DFT results

Crystal	System	Method	Remark	QCC C_Q for In-115 [MHz]	Asymmetry parameter of the nuclear quadrupole interaction
a-InGaZnO4 at a low density of 4.75 g/cm³	In atom (neighbours O at 2.11, 2.14, 2.32, 2.43 and 2.56 Å; H at 1.79 Å; nearest metal Ga at 3.01 Å; 1.79 Å from the defect) at interstitial H (charge -1; as H on metal; nearest metals In at 1.8 Å, Ga at 2.8 Å, In at 3.1 Å, In at 3.1 Å and Zn at 3.2 Å)	HSE06 on r2SCAN geometries	such values missed their lab check, which had only other elements; a learned potential made the glass; usually not the lowest form at this charge	445	0.79